InZr2N [P6_3/mmc], neutral In vacancy (V_In), indium-rich environment
functional: r²SCAN
unrelaxed defect formation energy: 2.76 eV

Ti2CO [R3m], (0001) slab, Ti-terminated, with C beneath
functional: r²SCAN
electron work function: 4.7 eV

La6N3SeS2 [C2/m], (100) slab, La-terminated, with NS beneath
functional: r²SCAN
vertical relaxation of surface lanthanum (negative towards the centre of the slab): -0.12 Å

GaCuSeS [Cc], (11-1) slab, Se-terminated, with Ga, Se and Ga beneath, from the bulk band edges
functional: HSE06
E_vac − E_CBM: 4.0 eV